Simulation summary

C at the O position (CO) in cubic Y2O3 was studied in r2SCAN with HSE06 band edges (remark: further charges may be stable), where its unpaired electron count at charge +4 equals 0.00, its unpaired electron count at charge +3 equals 1, its unpaired electron count at charge +2 equals 2, its unpaired electron count at charge 0 equals 2, its unpaired electron count at charge -1 equals 1 and its unpaired electron count at charge -2 equals 0.00.
Al vacancy in K3AlAs2 (P-1) (site 2i at 0.43 0.28 0.08) was studied in r2SCAN+rVV10 with HSE06 band edges (remark: further charges may be stable), where its unpaired electron count at charge +1 equals 0.00, its unpaired electron count at charge -1 equals 0.00 and its unpaired electron count at charge -2 equals 1.